Simulation summary

Within r2SCAN meta-GGA, the (1 0 0) surface of Fe2Ni5 in C2/m, No. 12 (5.0 Å thick film) is found to have a WF of 4.61 eV.

Within HSE03, the (1 1 0) surface of pyrite palladium pernitride (5.1 Å thick film) (remark: doubtful) is found to have a WF of 4.88 eV.

The (0 0 1) surface of Ni3Pt4Ta2 in C2/m, No. 12 (7.5 Å thick film) was studied in SG4, where its WF equals 4.79 eV.

The (1 0 0) surface of FeNi3 in P4/nmm, No. 129 (6.1 Å thick film) was studied in r²SCAN+rVV10, where its WF equals 4.38 eV.

Within DFT (PBEsol), the (1 0 0) surface of Sr5Zn2 in C2/c, No. 15 (9.1 Å thick film) is found to have a WF of 2.51 eV.

The (0 0 1) surface of Mn3P in Cmcm, No. 63 (5.2 Å thick film) was studied in r²SCAN+rVV10 (remark: not the ground state), where its WF equals 3.94 eV.

The (0 0 1) surface of CaCdPd in Pnma, No. 62 (8.4 Å thick film) was studied in DFT (PBEsol), where its WF equals 2.98 eV.

Within optB88-vdW, a (10-10)-oriented film of Ca2In6Mg (thickness: approx. 11 Å, indexing: ordered cell, substitution: Ga for outermost In) is found to have a WF of 3.51 eV.